According to GGA-PBEsol, Co incorporated on the Pt sublattice (site 2 of 2) in D024 TiPt3 (#194) (substitution level 1/24) has an electronic density of states near the Fermi level (within about 0.4 eV) of 0.534 states/eV per atom, a spin polarization near the Fermi level of -8.57 %, a net spin magnetic moment per cell of 0.788 μB and a highest spin moment of any atom of 0.936 μB.

At the r²SCAN level, Mn5Fe7Pd2Ni2 (#6) shows an electronic density of states near the Fermi level (within about 0.4 eV) of 0.760 states/eV per atom, a spin polarization near the Fermi level of -49.76 % and a highest spin moment of any atom of 3.471 μB.

At the GGA-PBEsol level, Y4Hf3 (#139) shows an electronic density of states near the Fermi level (within about 0.4 eV) of 1.483 states/eV per atom.

At the r²SCAN level, a neutral vacancy on the N sublattice (next to 4 Ga) in Ga3BN2P2 (#156) (32-atom supercell) shows an electronic density of states near the Fermi level (within about 0.4 eV) of 0.101 states/eV per atom.

At the GGA-PBEsol level, PtAl8 (I4/mmm) shows an electronic density of states near the Fermi level (within about 0.4 eV) of 0.381 states/eV per atom.

According to r²SCAN, TiNbCN (P-6m2) has an electronic density of states near the Fermi level (within about 0.4 eV) of 0.477 states/eV per atom.

At the HSE12s level, NbCo2Cu (#225) shows an electronic density of states near the Fermi level (within about 0.4 eV) of 0.205 states/eV per atom.

According to vdW-DF2, LaAu2Ge2 (#139) has an electronic density of states near the Fermi level (within about 0.4 eV) of 0.323 states/eV per atom.

According to r2SCAN+D3(BJ), Lu substituting for Ta (site 2 of 2) in 4Hb-TaSe2 (P63/mmc) (1 in 12) has an electronic density of states near the Fermi level (within about 0.4 eV) of 0.503 states/eV per atom.

At the optB88-vdW level, MgRhSb (#216) shows an electronic density of states near the Fermi level (within about 0.4 eV) of 0.627 states/eV per atom.

At the GFN1-xTB (tight binding) level, P incorporated on the Ge sublattice (site 2 of 7) in SnGe11 (#146) (substitution level 1/44) shows an electronic density of states near the Fermi level (within about 0.4 eV) of 0.185 states/eV per atom.

At the GGA-PBEsol level, Mo substituting for Rh in La2IrRhP2O2 (P-4m2) (1 in 4) shows an electronic density of states near the Fermi level (within about 0.4 eV) of 0.262 states/eV per atom.

According to GGA-PBEsol, a neutral Ru-on-Al antisite in La6RuNi4Al3Sn (P-6m2) (30-atom cell) (remark: doubtful: the average over energy may be far from the value at the Fermi level itself, and can even change the other way) has an electronic density of states near the Fermi level (within about 0.4 eV) of 0.855 states/eV per atom.

According to HSE, Hf incorporated on the Ta sublattice (site 3 of 3) in ZrTa5Al2C4 (#164) (substitution level 1/20) has an electronic density of states near the Fermi level (within about 0.4 eV) of 0.230 states/eV per atom.

According to HISS, Pd5Bi2 (#2) has an electronic density of states near the Fermi level (within about 0.4 eV) of 0.344 states/eV per atom.

According to GGA-PBEsol, a neutral P interstitial in Y2Ir5P2 (#123) (36-atom supercell) has an electronic density of states near the Fermi level (within about 0.4 eV) of 0.298 states/eV per atom.

At the AM05 level, Re substituting for Ag in L12 Pt3Ag (Pm-3m) (1 in 8) shows an electronic density of states near the Fermi level (within about 0.4 eV) of 0.948 states/eV per atom.

At the optB88-vdW level, a neutral Pt interstitial in PtSeTe (#156) (45-atom supercell) shows an electronic density of states near the Fermi level (within about 0.4 eV) of 0.383 states/eV per atom.

At the rev-vdW-DF2 level, Ga incorporated on the Zn sublattice (site 1 of 2) in Cu13Zn3 (#187) (substitution level 1/9) shows an electronic density of states near the Fermi level (within about 0.4 eV) of 0.281 states/eV per atom.

According to GGA-PBEsol, RuPd3Ni2 (#10) (remark: doubtful: it relaxed to a cell whose proportions differ from the given one's by over 8%) has an electronic density of states near the Fermi level (within about 0.4 eV) of 1.718 states/eV per atom, a Hill-averaged shear modulus G_H of 92.39 GPa, a Hill Young's modulus E_H of 244.3 GPa, a polycrystalline Poisson's ratio ν (Hill average) of 0.322, a longitudinal sound velocity v_l (polycrystalline) of 5.554 km/s and a transverse elastic wave velocity in the polycrystal of 2.846 km/s.

At the HSE level, a neutral Zr-on-Pd antisite (site 3 of 4) in Hf2ZrPd9 (P4/mmm) (24-atom cell) (remark: doubtful: the average over energy may be far from the value at the Fermi level itself, and can even change the other way) shows an electronic density of states near the Fermi level (within about 0.4 eV) of 0.301 states/eV per atom.

According to MS-B86bl, NbBC (#187) has an electronic density of states near the Fermi level (within about 0.4 eV) of 0.354 states/eV per atom.

At the DFT-LDA level, Y incorporated on the Sc sublattice (next to 1 C, 1 N and 4 O) in Sc4CNO2 (#139) (substitution level 1/16) shows an electronic density of states near the Fermi level (within about 0.4 eV) of 0.204 states/eV per atom.

According to GGA-PBEsol, a neutral In vacancy (8-fold site) in Ag7In6 (R-3m) (26-atom cell) has an electronic density of states near the Fermi level (within about 0.4 eV) of 0.348 states/eV per atom.